According to optB88-vdW//r2SCAN+rVV10, the reaction O-H* + Ru(EtCp)2 → O-Ru(EtCp)* + EtCpH (Ru(EtCp)2 = bis(ethylcyclopentadienyl)ruthenium) at a full inhibitor layer of bis(dimethylamino)dimethylsilane (bound by SiMe2(NMe2)2 + H* → SiC4H12N* + C2H7N; 2.0 per nm²), less one molecule per cell, on a-TiO2 slab with 4.1 surface OH per nm² (1.46 nm² cell) (remark: not checked against measurements; one patch of a glass that a learned potential made) has a ΔE, separated reactants → adsorbed products of -0.37 eV and a reaction energy to the fully separated products, referenced to the separated reactants of 1.28 eV.